HSE predicts that LaAgCu4 in F-43m has a density of states within about 0.2 eV of the Fermi level of 0.402 states/eV per atom.

HSE predicts that monoclinic Ta5Cr in No. 12 (uniaxial [001] strain of -2%) has a density of states within about 0.2 eV of the Fermi level of 0.873 states/eV per atom, an energy relative to the unstrained cell of 4.035 meV/atom and a uniaxial stress, positive in tension of -3.582 GPa.

HSE predicts that hexagonal SnSe in No. 186 (lattice parameters set to GeSe values) has a density of states within about 0.2 eV of the Fermi level of 0.270 states/eV per atom.

LDA gives Ta3W2Nb in Cmm2 a density of states within about 0.2 eV of the Fermi level of 0.873 states/eV per atom.

LDA gives tetragonal Pd3Sn in No. 139 a density of states within about 0.2 eV of the Fermi level of 0.355 states/eV per atom and a mean Fermi velocity of 7.749 10⁵ m/s.

GGA-PBEsol predicts that trigonal TaMoCN in No. 164 has a density of states within about 0.2 eV of the Fermi level of 0.231 states/eV per atom, a shear modulus (Hill average) of 231.2 GPa, a Young's modulus (Hill average) of 566.5 GPa, an elastic constant C11 of 572.3 GPa, an elastic constant C12 of 200.8 GPa and an elastic constant C13 of 194.2 GPa.

r²SCAN+D3(BJ) predicts that trigonal TiTaCSe2 in No. 156 has a density of states within about 0.2 eV of the Fermi level of 0.330 states/eV per atom.

HSE gives trigonal Ga2Al2N3As in No. 156 (external pressure of 5 GPa) a density of states within about 0.2 eV of the Fermi level of 0.071 states/eV per atom.

r²SCAN gives trigonal Fe7Al2 in No. 164 (external pressure of 6 GPa) a density of states within about 0.2 eV of the Fermi level of 0.489 states/eV per atom, a spin polarisation near the Fermi level of -36.32 % and a largest spin moment on one atom of 2.595 μB.

WC predicts that Y2SbSe in R-3m (on the lattice of Sc2SbSe) has a density of states within about 0.2 eV of the Fermi level of 0.344 states/eV per atom and a mean Fermi velocity of 6.810 10⁵ m/s.

vdW-DF-cx gives TiV2Ru in F-43m a density of states within about 0.2 eV of the Fermi level of 1.120 states/eV per atom and a mean Fermi velocity of 3.839 10⁵ m/s.

HSEsol gives tetragonal Ta2Pb in No. 139 a density of states within about 0.2 eV of the Fermi level of 0.291 states/eV per atom, a mean Fermi velocity of 6.257 10⁵ m/s, a shear modulus (Hill average) of 91.65 GPa, a Young's modulus (Hill average) of 234.4 GPa, an elastic constant C11 of 273.2 GPa and an elastic constant C12 of 146.3 GPa.

r²SCAN predicts that LaZnPN in R3m has a density of states within about 0.2 eV of the Fermi level of 0.966 states/eV per atom, a mean Fermi velocity of 2.339 10⁵ m/s, a Drude plasma energy (mean over directions) of 3.299 eV, a Drude plasma energy (in the basal plane) of 3.460 eV, a Drude plasma energy (along c) of 2.952 eV and a resistivity times mean free path, ρλ (mean over directions) of 14.08 10⁻¹⁶ Ω m².

GGA-PBEsol gives tetragonal Sc2ZrGaC in No. 123 (lattice parameters set to Sc2TiGaC values) a density of states within about 0.2 eV of the Fermi level of 0.381 states/eV per atom.

optPBE-vdW predicts that trigonal Sc2Ge in No. 164 has a density of states within about 0.2 eV of the Fermi level of 1.345 states/eV per atom, a mean Fermi velocity of 1.848 10⁵ m/s, an elastic constant C11 of 68.90 GPa, an elastic constant C12 of 29.54 GPa, an elastic constant C13 of 30.59 GPa and an elastic constant C33 of 52.36 GPa.

MS-B86bl predicts that Au2C in P63/mmc (on the lattice of Au2B) has a density of states within about 0.2 eV of the Fermi level of 0.376 states/eV per atom.